DFT results

orthorhombic Ag2SbTe2Se (010) surface (Cmc21, no. 36), 10.8 Å film by HSE06 hybrid DFT (remark: doubtful: it includes the strain energy of another functional's geometry) → E_surf 0.03 J m-2
TaZn8 (I4/mmm), (100) surface, 8.2 Å film by r2SCAN+rVV10+SOC → theoretical bandgap 0.00 eV
MnTe2 (Cmcm), neutral Mn-on-Te antisite, 24-atom cell by rVV10 → mean outward NN displacement Δr around the defect 0.461 Å, maximum displacement of a host atom from its unrelaxed position 1.381 Å
IrRhZnSn (F-43m) by DFT (PBEsol) (remark: without LO-TO splitting) → maximum zone-center phonon frequency (no LO-TO splitting) 194 cm⁻¹
trigonal ordered Sn0.3125Ge0.3125Si0.375 (P3m1, no. 156), Sb atom occupying a Ge lattice site (SbGe) (site 5 of 5), 1 in 15 by r2SCAN+D3(BJ) → substitution energy 0.60 eV
Ti4Co5Cu (P4/mmm), (110) surface, 8.4 Å film by HSE06 hybrid DFT → WF 4.44 eV
tetragonal Zn3Se2Te (100) surface (I-4m2, no. 119), 4.1 Å film by HSE06 hybrid DFT → conduction band minimum below the vacuum level 3.02 eV
orthorhombic Au3Al2 (100) surface (Pnma, no. 62), 6.0 Å film by r2SCAN+D4 → E_surf 1.25 J m-2
NbMo2Al8, (100) film, about 14 Å thick (on the ordered crystal's own axes), with Cu for the outermost Al by HISS → DOS near E_F (about ±0.2 eV) 0.241 states/eV per atom
KLaSiS4 (P21), Sr substituting for K, 1 in 4 by DFT (PBEsol) → substitution energy -0.10 eV
tetragonal Ca5GaGe2 (I4/mcm, no. 140), Si atom occupying a Ga lattice site (SiGa), 1 in 4 by PET-MAD-S 1.6 (machine-learned potential) → substitution energy -0.38 eV
Nb2Pd9Sb (P4/mmm), neutral Nb vacancy, 24-atom cell by DFT (PBEsol) → DOS near E_F (about ±0.4 eV) 0.475 states/eV per atom
monoclinic Zr5NbB5 (C2/m, no. 12) by r2SCAN meta-GGA → B–neighbour distance averaged over the 6 closest atoms 2.409 Å
orthorhombic Pt5NiCu6 (Immm, no. 71), neutral Cu monovacancy (VCu) (next to 4 Cu, 1 Ni and 7 Pt), 36-atom cell, from the pure elements by DFT (PBEsol) → defect formation energy 1.60 eV
tetragonal Ba5Zn4Ga (110) surface (P4/mmm, no. 123), 5.6 Å film by HSE12s → WF 2.37 eV
AlIn3Ge4O14 (R-3m) by MACE-MPA-0 (machine-learned potential) → average volume per atom 10.6 Å³ per atom
cubic AuBi (110) surface (Fm-3m, no. 225), 18.6 Å film by HISS+SOC → theoretical bandgap 0.00 eV
hexagonal Ba4SrGaAl5 (P-6m2, no. 187) by TM → DOS near E_F (about ±0.4 eV) 0.663 states/eV per atom
tetragonal Zr2FeIn (110) surface (P4/mmm, no. 123), 11.1 Å film by HSE06 hybrid DFT (remark: doubtful: it includes the strain energy of another functional's geometry) → E_surf 1.55 J m-2
monoclinic Ag2In2SO3 (Pm, no. 6) by DFT (PBEsol) → O–neighbour distance averaged over the 4 closest atoms 2.204 Å, S–neighbour distance averaged over the 4 closest atoms 2.563 Å
AgHS (Ama2), (110) surface, 10.8 Å film by DFT (PBEsol) → theoretical bandgap 1.46 eV
monoclinic Sc4GeO8 (C2/m, no. 12) by rigid-ion Morse (force field) (remark: without LO-TO splitting) → maximum zone-center phonon frequency (no LO-TO splitting) 888 cm⁻¹
orthorhombic ordered CrSeCl0.5I0.5 (Pmm2, no. 25), sheet, 1 layer by HSEsol → largest local spin magnetic moment μ_spin 3.136 μB
monoclinic ordered In0.125Al0.875N (Pm, no. 6), neutral N monovacancy (VN) (site 3 of 8), 32-atom cell, from the pure elements by DFT (PBEsol) → defect formation energy 4.06 eV
orthorhombic Y3AsS2 (100) surface (Immm, no. 71), 7.9 Å film by r2SCAN meta-GGA → average nearest-neighbor distance 2.722 Å, film thickness (nucleus to nucleus) 6.396 Å, minimum nearest-neighbour distance 2.620 Å
MgLaNi4 (F-43m), Cd substituting for Mg, 1 in 4 by DFT (PBEsol) → substitution energy 0.22 eV
orthorhombic MgPb2SSe2 (100) surface (Imm2, no. 44), 8.1 Å film by r2SCAN+SOC → theoretical min. direct gap 1.414 eV
cubic Mn4IrPt3Sn4 (P-43m, no. 215) by r2SCAN meta-GGA → polycrystalline Poisson's ratio ν (Hill average) 0.379, longitudinal sound speed in the polycrystalline material 3.900 km/s, transverse elastic wave velocity in the polycrystal 1.719 km/s, Debye characteristic temperature from elastic data 213.6 K
TaAlN2 (P3m1), (11-20) surface, 9.3 Å film by DFT (PBEsol) → WF 3.47 eV
SrY2S3 (P-3m1), Se substituting for S (next to 6 Y), 1 in 12 by r2SCAN meta-GGA → substitution energy 0.61 eV
rhombohedral BaAuO2 (11-20) surface (R-3m, no. 166), 4.2 Å film by DFT (PBEsol) → WF 4.69 eV
hexagonal TiVC2 (11-20) surface (P63/mmc, no. 194), 7.4 Å film by WC (remark: doubtful: it includes the strain energy of another functional's geometry) → E_surf 3.49 J m-2